r2SCAN+rVV10 gives GaN(0001) with a 3:4 F:top-layer Ga ratio, after substitution of 3.8 N nm⁻² by 3 F apiece (surface unit cell of 1.05 nm²) (remark: a rebuilt layer, which a real surface needn't reach; the polar slab has an unscreened field) an E$_{vac}$(modified) − E$_{vac}$(unmodified), each relative to the potential deep in the slab of 0.00 eV.
rev-vdW-DF2//r2SCAN+rVV10 gives the surface obtained from bare rutile GeO$_{2}$(110) by removing 3.7 O per nm² and incorporating 2 Cl for every O lost (surface unit cell of 1.07 nm²) (remark: sensitive to the slab's thickness) an E$_{vac}$(modified) − E$_{vac}$(unmodified), each relative to the potential deep in the slab of -0.03 eV.
HSE06//r2SCAN+rVV10 predicts that initially bare 4H-SiC(11-20), after adsorbing 18.6 F per nm² (1.07 nm² cell) (remark: a rebuilt layer, which a real surface needn't reach; r2SCAN+rVV10 missed its lab check on level shifts) has an E$_{vac}$(modified) − E$_{vac}$(unmodified), each relative to the potential deep in the slab of 1.78 eV.
HSE06//r2SCAN+rVV10 predicts that SrO-terminated tetragonal SrTiO$_{3}$(001), initially clean, with 14.9 HCl nm⁻² adsorbed (surface unit cell of 1.21 nm²) (remark: a lower structure may exist; a rebuilt layer, which a real surface needn't reach) has an E$_{vac}$(modified) − E$_{vac}$(unmodified), each relative to the potential deep in the slab of 4.34 eV.
r2SCAN+rVV10 gives Si(110), with one H on each top Si atom, after adsorbing 3.2 HCl per nm² (1.25 nm² cell) (remark: a rebuilt layer, which a real surface needn't reach; this method missed its lab check on level shifts) an E$_{vac}$(modified) − E$_{vac}$(unmodified), each relative to the potential deep in the slab of 0.56 eV.
HSE06//r2SCAN+rVV10 gives Ge(111) with a full top-site H termination (one H per top Ge atom) after adsorbing 1.6 H per nm² (surface unit cell of 1.25 nm²) (remark: a rebuilt layer, which a real surface needn't reach; r2SCAN+rVV10 missed its lab check on level shifts) an E$_{vac}$(modified) − E$_{vac}$(unmodified), each relative to the potential deep in the slab of 0.12 eV.
rev-vdW-DF2//r2SCAN+rVV10 gives diamond(100)-(2×1), with one H on each dimer atom, after adsorbing 1.0 O per nm² (1.01 nm² cell) (remark: a rebuilt layer, which a real surface needn't reach; r2SCAN+rVV10 missed its lab check on level shifts) an E$_{vac}$(modified) − E$_{vac}$(unmodified), each relative to the potential deep in the slab of 0.24 eV.
RPBE//r2SCAN+rVV10 predicts that initially bare hexagonal La2O3(0001), after replacing 7.5 O per nm² by 2 Cl each (1.20 nm² cell) (remark: a rebuilt layer, which a real surface needn't reach) has an E$_{vac}$(modified) − E$_{vac}$(unmodified), each relative to the potential deep in the slab of 1.69 eV.
HSE06//r2SCAN+rVV10 gives β-Si$_{3}$N$_{4}$(0001) precovered with 6.0 F nm⁻² and 6.0 NH nm⁻², with a further 1.3 HF nm⁻² adsorbed (surface unit cell of 1.50 nm²) (remark: a rebuilt layer, which a real surface needn't reach) an E$_{vac}$(modified) − E$_{vac}$(unmodified), each relative to the potential deep in the slab of -0.22 eV.